r²SCAN gives hexagonal KZnAs (P6₃/mmc) a formation energy of -0.61 eV/atom. r2SCANh predicts that tetragonal RuGa₃ (P4₂/mnm) has a formation energy of -0.47 eV/atom. r2SCAN+rVV10 predicts that monoclinic BaPt₂SnBi (P2₁/m) has a formation energy of -0.80 eV/atom. HSE06+D3 gives tetragonal Ag₃SbSe₄ (I4̄2m) a formation energy of -0.11 eV/atom. r²SCAN gives RbMn4O8 (C2/m) a formation energy of -2.07 eV/atom. DFT-LDA predicts that fluorite-type PtSn₂ (Fm3̄m) has a formation energy of -0.47 eV/atom. HSE gives orthorhombic BaYCuSe₃ (Cmcm) a formation energy of -1.83 eV/atom. r2SCANh predicts that orthorhombic Sr₂₄HfGe₇O₄₀ (Imm2) has a formation energy of -2.82 eV/atom. Measurements on CaF2 (Fm-3m) find a formation enthalpy of -1219.6 kJ/mol, or -4.2134 eV/atom. r²SCAN gives CaF2 (Pnma) a formation energy of -4.21 eV/atom. r2SCAN+U gives monoclinic Ca₂TaMoO₆ (P2₁/c) a formation energy of -3.10 eV/atom. GGA-PBEsol gives orthorhombic LiPr₂Ir₂ (Immm) a formation energy of -0.44 eV/atom. r2SCAN0 gives rhombohedral Zn₈Ti₇TaF₄₈ (R3̄) a formation energy of -3.38 eV/atom.